When cubic perovskite strontium titanate (biaxially strained by +4.5% in the (001) plane) is calculated with DFT-LDA, the energy relative to the unstrained structure is 54.56 meV per atom and the mean in-plane stress (negative in compression) is 15.38 GPa.
When a nanosheet of WMoS2Te2 (+3% in-plane biaxial strain) is calculated with Stillinger-Weber (force field), the energy relative to the unstrained structure is 19.01 meV per atom and the mean normal membrane stress (tension positive) is 2.910 N/m.